- orthorhombic Pr1 Sn2 (Cmmm, no. 65): r²SCAN intraband plasma energy at the r2SCAN level 4.41 eV, r2SCAN square-wire resistivity ρ (w = 8 nm, T = 300 K) 44.2 micro-ohm cm, ρ_ph(77 K) from Ziman's resistivity formula 6.43 micro-ohm cm, Drude momentum relaxation time at T = 300 K calculated with r²SCAN 8.3 fs, phonon-limited temperature coefficient of resistivity α (r2SCAN, 300 K) 0.343 % per K, r2SCAN electrical resistivity anisotropy ratio (max/min) 1.86